First-principles data

lanthanum palladium telluride La2PdTe (Cmcm)
functional: r2SCAN+rVV10
La 5d contribution to N(EF) in states per eV per La atom: 0.95
La 4f contribution to N(EF) in states per eV per La atom: 0.096
Pd 4d contribution to N(EF) in states per eV per Pd atom: 0.12
Te 5s contribution to N(EF) in states per eV per Te atom: 0.004
Te 5p contribution to N(EF) in states per eV per Te atom: 0.064

Sr2Pd2Sn (Fdd2)
functional: DFT-r2SCAN
Sr 4d contribution to N(EF) in states per eV per Sr atom: 0.096
Pd 4d contribution to N(EF) in states per eV per Pd atom: 0.030
Sn 5s contribution to N(EF) in states per eV per Sn atom: 0.007
Sn 5p contribution to N(EF) in states per eV per Sn atom: 0.090

Nb2V4Si3C3 (C2/c)
functional: DFT-r2SCAN
Nb 4d contribution to N(EF) in states per eV per Nb atom: 0.57
V 3d contribution to N(EF) in states per eV per V atom: 1.14
Si 3p contribution to N(EF) in states per eV per Si atom: 0.18
C 2p contribution to N(EF) in states per eV per C atom: 0.075

Ba-Cu-Zn compound BaCu3Zn2 (Cmcm)
functional: DFT-r2SCAN
Ba 5d contribution to N(EF) in states per eV per Ba atom: 0.82
Cu 3d contribution to N(EF) in states per eV per Cu atom: 0.078
Zn 3d contribution to N(EF) in states per eV per Zn atom: 0.009

Sc-Mg-Cu-In compound ScMgCu4In2 (P4/mmm)
functional: DFT-r2SCAN
Sc 3d contribution to N(EF) in states per eV per Sc atom: 0.74
Cu 3d contribution to N(EF) in states per eV per Cu atom: 0.067
In 5s contribution to N(EF) in states per eV per In atom: 0.029
In 5p contribution to N(EF) in states per eV per In atom: 0.34

ScMg4Zn5 (P4/mmm)
functional: DFT-r2SCAN
Sc 3d contribution to N(EF) in states per eV per Sc atom: 1.08
Zn 3d contribution to N(EF) in states per eV per Zn atom: 0.006

Lu3As2Se (P-3m1)
functional: DFT-r2SCAN
Lu 5d contribution to N(EF) in states per eV per Lu atom: 0.36
Lu 4f contribution to N(EF) in states per eV per Lu atom: 0.001
As 4s contribution to N(EF) in states per eV per As atom: 0.002
As 4p contribution to N(EF) in states per eV per As atom: 0.057
Se 4p contribution to N(EF) in states per eV per Se atom: 0.046

rubidium protactinium uranium selenide Rb4Pa3USe8 (R-3m)
functional: r2SCAN+rVV10
Pa 6d contribution to N(EF) in states per eV per Pa atom: 0.40
Pa 5f contribution to N(EF) in states per eV per Pa atom: 0.96
U 6d contribution to N(EF) in states per eV per U atom: 0.56
U 5f contribution to N(EF) in states per eV per U atom: 0.28
Se 4p contribution to N(EF) in states per eV per Se atom: 0.037